Computed values

Q: What does r²SCAN+SOC give for substitutional silver on the gold site (Ag_Au) in Zr-Pd-Au compound ZrPd9Au2 (space group P4/mmm) (1 out of 4)?
A: The electronic density of states near the Fermi level (within about 0.4 eV) is 0.791 states/eV per atom.

Task: estimate the DFT-PBEsol result for a thin film exposing the (110) face of indium antimonide (InSb) (thickness ~8 Å, As replacing the outermost Sb atoms).
Answer: E_vac − EF 4.71 eV

Task: estimate the OFR2 result for Hf4SbAs2P (space group P-6m2).
Answer: electronic density of states near the Fermi level (within about 0.4 eV) 0.305 states/eV per atom

Q: What does DFT (LDA) give for substitutional chlorine on the selenium site (Cl_Se) (site 2 of 4) in tantalum platinum selenide (TaPt3Se8) (space group P-3m1) (1 out of 24)?
A: The electronic density of states near the Fermi level (within about 0.4 eV) is 0.369 states/eV per atom.

Task: estimate the DFT-PBEsol result for the (100) surface plane of uranium iridium silicide (UIrSi3) (space group I4mm) (film thickness 4.1 Å).
Answer: γ_surf 1.62 J/m2

Q: What does DFT (LDA) give for a neutral silver vacancy defect (v_Ag) (site 1 of 4) in Ag3AsO4 (space group P-1) (32-atom cell, chemical potentials of the pure elements) (remark: doubtful: it includes the strain energy of another functional's geometry)?
A: The defect formation energy is 0.57 eV.

Q: What does MS1 give for a thin film exposing the (10-10) face of Ti-Nb-Pt compound Ti4Nb3Pt2 (around 8 Å in thickness, indices relative to the ordered structure's axes)?
A: The calculated band-gap energy is 0.00 eV.

Task: estimate the DFT-HSE06 result for the (001) surface plane of calcium zinc germanide (CaZn3Ge2) (space group C2/m) (film thickness 13.5 Å) (remark: doubtful: it includes the strain energy of another functional's geometry).
Answer: γ_surf 0.62 J/m2

Q: What does MS-PBEl give for ordered CaAl3.5Ga0.5 (space group C222) (remark: doubtful: it includes the strain energy of another functional's geometry)?
A: The enthalpy of mixing ΔH_mix from the I4/mmm end members CaAl4 and CaGa4 is 8.921 meV atom⁻¹.

Q: What does DFT-HSE06 give for a neutral titanium vacancy defect (v_Ti) (13-fold site) in titanium aluminum phosphide (Ti6Al2P) (space group P-62m) (54-atom cell, chemical potentials of the pure elements) (remark: doubtful: it includes the strain energy of another functional's geometry)?
A: The defect formation energy is 3.07 eV.

Q: What does PET-MAD-S 1.6+D3(BJ) (machine-learned potential) give for Po6Bi4As2Se3 (space group C2/m)?
A: The bulk modulus B0 is 20 GPa.

Q: What does DFT-r2SCAN give for a neutral Rh vacancy in RuRhCo (space group I4mm) (27-atom cell)?
A: The electronic density of states near the Fermi level (within about 0.4 eV) is 1.173 states/eV per atom, the degree of spin polarisation around EF is -7.19 % and the maximum atom-resolved spin moment is 2.053 μ_B.